Calculated properties

Hf4AlGeB2 [Amm2] was studied in r2SCAN, where its density of states within about 0.4 eV of the Fermi level equals 0.473 states/eV per atom.
Within r2SCAN, vanadium-site Nb (next to 8 Pd and 4 V) in V3Pd5 [Cmmm, #65] (1 in 12) is found to have a density of states within about 0.4 eV of the Fermi level of 1.030 states/eV per atom.
A neutral Si vacancy (site 1 of 2) in Y8Si5As [I-4, #82] (28-atom cell) was studied in OFR2, where its density of states within about 0.4 eV of the Fermi level equals 0.735 states/eV per atom.
Within optPBE-vdW, Nb12Cu3Pb [Fm-3, #202] is found to have a density of states within about 0.4 eV of the Fermi level of 1.236 states/eV per atom.
Se-site S (site 2 of 3) in Y6BiSe5 [C2/m, #12] (1 in 15) was studied in r2SCAN, where its density of states within about 0.4 eV of the Fermi level equals 0.446 states/eV per atom.
F-site S (site 1 of 2) in WHg2TlF6 [Immm, #71] (1 in 18) was studied in HSE06, where its density of states within about 0.4 eV of the Fermi level equals 0.332 states/eV per atom.
Within r2SCAN, Ni-site Fe in NiAg2CuO4 [P2/m, #10] (1 in 4) (remark: doubtful: the cell isn't fully relaxed) is found to have a density of states within about 0.4 eV of the Fermi level of 0.279 states/eV per atom, a spin polarisation near the Fermi level of -0.12 %, a net spin moment of the cell of 13.09 μB and a largest spin moment on one atom of 1.885 μB.
Within HSE06, Ta5VSn2 [P-4m2, #115] is found to have a density of states within about 0.4 eV of the Fermi level of 0.824 states/eV per atom.
A neutral Ni vacancy in ZrNi4P2 [P42/mnm] (28-atom cell) was studied in HSEsol, where its density of states within about 0.4 eV of the Fermi level equals 0.495 states/eV per atom.
A neutral Co vacancy (14-fold site) in FeCo3Al2 [P4/mmm, #123] (24-atom cell) was studied in vdW-DF2, where its density of states within about 0.4 eV of the Fermi level equals 0.538 states/eV per atom, its spin polarisation near the Fermi level equals -20.33 %, its net spin moment of the cell equals 17.75 μB and its largest spin moment on one atom equals 2.712 μB.
Within PBEsol, Au4AgCu2Sn5 [P3m1, #156] is found to have a density of states within about 0.4 eV of the Fermi level of 0.379 states/eV per atom.
Hf3NbMn8 [P3m1] was studied in rev-vdW-DF2, where its density of states within about 0.4 eV of the Fermi level equals 1.335 states/eV per atom, its spin polarisation near the Fermi level equals 7.15 % and its largest spin moment on one atom equals 0.651 μB.
Co3Cu [P-6m2] was studied in LDA, where its density of states within about 0.4 eV of the Fermi level equals 1.056 states/eV per atom, its spin polarisation near the Fermi level equals -48.43 % and its largest spin moment on one atom equals 1.604 μB.
A neutral Ba vacancy in Ba4LaSn3O12 [Im-3m, #229] (40-atom cell) was studied in HISS, where its density of states within about 0.4 eV of the Fermi level equals 0.616 states/eV per atom.
Within HSE12s, Rh-site Ag in IrRh2Co4 [C2/m, #12] (1 in 10) is found to have a density of states within about 0.4 eV of the Fermi level of 0.325 states/eV per atom, a spin polarisation near the Fermi level of -22.93 %, a net spin moment of the cell of 53.96 μB and a largest spin moment on one atom of 2.513 μB.
Within rVV10, a neutral S vacancy (site 6 of 7) in Ta2W2S7Te [P1, #1] (24-atom cell) (remark: doubtful: it relaxed to a cell whose proportions differ from the given one's by over 8%) is found to have a density of states within about 0.4 eV of the Fermi level of 0.375 states/eV per atom.
Within r2SCAN, Sn-site Cd in La3Y2Sn3 [P63/mcm, #193] (1 in 12) is found to have a density of states within about 0.4 eV of the Fermi level of 0.917 states/eV per atom.
Within HSE06, a neutral Mg interstitial in Sr2MgAg3Bi4 [P-4m2] (30-atom cell) is found to have a density of states within about 0.4 eV of the Fermi level of 0.254 states/eV per atom.
Within LDA, Al-site Tl (next to 5 Al) in BaRhAl6 [P4/mmm, #123] (1 in 24) is found to have a density of states within about 0.4 eV of the Fermi level of 0.383 states/eV per atom.
Nb2NiAl3 [P63/mmc] was studied in r²SCAN+rVV10 (remark: doubtful: the average over energy may be far from the value at the Fermi level itself, and can even change the other way), where its density of states within about 0.4 eV of the Fermi level equals 0.454 states/eV per atom.
Within r2SCAN, Nb48Te15Br [Pm-3] is found to have a density of states within about 0.4 eV of the Fermi level of 0.520 states/eV per atom.
As-site Ge in Nb3AsTe3 [P63/m, #176] (1 in 6) was studied in PBEsol, where its density of states within about 0.4 eV of the Fermi level equals 0.425 states/eV per atom.
Within r²SCAN+rVV10, Co-site Mn in Y4CoCu3 [Pmm2, #25] (1 in 4) is found to have a density of states within about 0.4 eV of the Fermi level of 0.785 states/eV per atom, a spin polarisation near the Fermi level of -12.40 %, a net spin moment of the cell of 4.345 μB and a largest spin moment on one atom of 3.850 μB.
La2PdGe2 [C2/m, #12] was studied in r²SCAN+rVV10, where its density of states within about 0.4 eV of the Fermi level equals 0.537 states/eV per atom.